Simulation summary

With r²SCAN, we obtain for the neutral S vacancy in ScIn$_{3}$S$_{6}$ (R3) (S-rich) an E$_{form}$ of 2.47 eV.
With r²SCAN, we obtain for the Cu$_{6}$Ge(21$\bar{3}$1) surface (R$\bar{3}$) a γ$_{surf}$ of 1.28 J/m².